DFT results

1. wurtzite AlN (P63mc), (10-10) surface plane, slab thickness = 8.1 Å: GGA-PBE E_vac − E_CBM 3.10 eV [experimental value: AlN (P63mc): electron affinity 1.9 eV]
2. Ruddlesden-Popper Ba2PbO4 (I4/mmm), (001) surface plane, slab thickness = 6.7 Å: HSE06@PBE calculated minimum direct energy gap 2.998 eV
3. Na2ReI6, sheet: GGA-PBE E_vac − E_CBM 5.08 eV
4. ordered InSe0.25S0.75 (R3m): LDA (remark: doubtful: it includes the strain energy of another functional's geometry) ΔH_mix relative to InSe (R3m) and InS (R3m) 4.892 meV/atom
5. Sr, (10-10) film, about 7 Å thick, with Ca for the outermost Sr: RPBE calculated energy band gap 0.00 eV
6. In3NPAs (P3m1), carbon atom occupying a nitrogen lattice site (C(N)), 1 in every 4 substituted: GGA-PBE substitution energy 1.64 eV
7. Ti (P6/mmm), (11-20) surface plane, slab thickness = 9.1 Å: GGA-PBE surface energy 2.03 J/m2 [experimental value: Ti (phase not stated): mean surface energy 1.69 J/m² (at the melting point)]
8. Mg2CdZn3O6 (Pmmm): MACE-MPA-0 (machine-learned potential) θ_D from the mean sound velocity 496.1 K
9. HfZrSn2S4Se4 (P3m1), neutral Se vacancy (site 3 of 4), 36-atom cell, from the pure elements: MACE-MPA-0 (machine-learned potential) (remark: doubtful: it includes the strain energy of another functional's geometry) E_f 0.84 eV
10. HfZrTi2O8 (Pmmm): SCAN (remark: doubtful: it includes the strain energy of another functional's geometry) formation enthalpy -3.57 eV/atom
11. ordered MoSe1.75Te0.25 (Pm), neutral selenium vacancy (V(Se)) (site 5 of 7), supercell of 24 atoms: PBE+D3(BJ) average outward relaxation of the first-neighbor shell around the defect -0.043 Å, largest displacement of a host atom 0.051 Å
12. 4H-ZnS, (10-10) surface plane, slab thickness = 13.3 Å: PBEsol+D3 E_vac − E_CBM 4.15 eV [experimental value: ZnS (cubic, F-43m): electron affinity 3.9 eV (298 K)]
13. body-centered cubic Au: r²SCAN average DOS within approximately ±0.2 eV of the Fermi level 0.266 states/eV per atom, Fermi-surface average of v_F 14.91 10⁵ m/s
14. SnPtS4 (P2/m), 2D sheet, 2-layer slab: HSE06@PBE valence band maximum below the vacuum level 6.71 eV
15. NaGaO2 (R-3m), neutral hydrogen interstitial (H(i)), 28-atom supercell, referenced to the pure elements: GGA-PBEsol E_f 2.65 eV
16. Ga4SbAs3 (P-43m): GGA-PBE mean atomic volume 25.3 A^3/atom
17. Mn2P (P-62m): GGA-PBEsol net magnetic moment μ 1.13 μ_B/atom
18. BaNi2As2 (C2/m), (001) surface, 7.8 Å film: GGA-PBEsol average nearest-neighbor distance 2.480 Å, slab thickness between the outermost nuclei 6.626 Å, minimum atomic pair distance r_min 2.286 Å
19. InGaSeTe (R3m): PBE+D3(BJ) elastic stiffness constant C13 12.48 GPa, elastic stiffness constant C33 34.48 GPa, elastic stiffness constant C44 11.41 GPa, ν_H 0.247
20. ZrSnS4 (P-3m1), neutral sulfur vacancy (V(S)) (next to 3 Zr), supercell of 24 atoms: r2SCAN+rVV10 (remark: doubtful: the moment doesn't fit the electron count, so bands are partly filled on this k-mesh) total spin moment m_s of the cell 1.125 Bohr magnetons, maximum local spin moment 0.131 Bohr magnetons
21. HfTiO4 (Pc): MACE-MPA-0 (machine-learned potential) mean atomic volume 11.1 A^3/atom
22. ordered Sc0.6In0.4N (Immm), (010) surface plane, slab thickness = 9.1 Å: GGA-PBEsol surface energy 1.07 J/m2
23. ordered Sn0.5Ge0.5 (P63mc), (10-10) surface plane, H-passivated thin film, t = 7.4 Å: LDA centre-to-centre vertical distance between the film's highest and lowest atoms other than hydrogen 4.850 Å, smallest separation between two non-hydrogen atoms 2.602 Å
24. α-GeS, 2D sheet, 4-layer slab: r²SCAN effective mass of electrons 1.61 m0
25. Co2NiSi6 (I4/mmm), (100) surface plane, slab thickness = 5.7 Å: GGA-PBE average DOS within approximately ±0.2 eV of the Fermi level 0.523 states/eV per atom
26. LiFe6Ge4 (R-3m), (0001) surface plane, slab thickness = 12.7 Å: GGA-PBEsol (remark: not the ground state) net magnetic moment μ 0.91 μ_B/atom
27. Rb2SnF6 (P-3m1): GGA-PBE unit-cell parameter a 6.185 Å, c lattice constant 4.952 Å, ρ 4.085 g/cm³, average nearest-neighbor distance 2.232 Å, minimum atomic pair distance r_min 2.010 Å
28. CaGaGeH (P3m1), (11-20) surface plane, slab thickness = 10.4 Å: LAK valence band maximum below the vacuum level 4.27 eV
29. delafossite CuAlO2 (R-3m): GGA-PBEsol unit-cell parameter a 2.851 Å, c lattice constant 16.93 Å [experimental value: a = 2.86 Å (delafossite, X-ray diffraction)]
30. BN (Fmm2), 2D sheet, 4-layer slab: optB88-vdW cleavage energy 0.56 J/m2
31. Hf2ZrS6 (C2/m): HSE06@PBE calculated energy band gap 1.67 eV
32. CuInTe2 (I-42d), (110) surface plane, slab thickness = 6.7 Å: GGA-PBE valence band maximum below the vacuum level 4.84 eV